First-principles data

With SevenNet-l3i5+D3(BJ) (machine-learned potential), we obtain for In6GaP7 (space group R3) an elastic stiffness constant C44 of 32.41 GPa, a Hill-averaged Poisson ratio of 0.262, an empirical Vickers hardness estimate of 5.312 GPa, a longitudinal wave velocity of the polycrystalline aggregate of 4.825 km s⁻¹, a polycrystalline transverse sound velocity of 2.742 km s⁻¹ and an elastic Debye temperature θD of 311.5 K.
Calculations on C9H9ClN2O2 (space group P-1) ((001) in-plane biaxial strain of +0.8%) with HSE06+D3(BJ) yield a calculated band gap Eg of 3.48 eV.
Calculations on the Pd-Ni-Cu-Sn compound PdNi6Cu3Sn2 (space group P-3m1) with vdW-DF yield a density of states within about 0.4 eV of the Fermi energy of 0.722 states/eV per atom.
Calculations on Ca2LaInS4 (space group P2/m) with r²SCAN0 yield a calculated band gap Eg of 1.21 eV.
Calculations on Ge3PbSi2 (space group C222) with r2SCAN yield a formation energy of 0.16 eV atom⁻¹.
Calculations on LiFeC2O6 (space group R-3) with PBEsol (remark: not the ground state) yield a compression modulus of 73 GPa.
Calculations on Cd2Al3GaTe8 (space group C2) with HSE06 yield a unit-cell edge length a of 8.818 angstrom, a b lattice parameter of 11.86 angstrom, a c lattice constant of 8.817 angstrom, a ρ of 5.027 g/cm³, a mean nearest-neighbour distance of 2.662 angstrom and a β (conventional cell) of 90.00 degrees.
With r²SCAN+rVV10, we obtain for W3FeS4 (space group P-1) a max. atomic spin moment ms of 3.336 μ_B.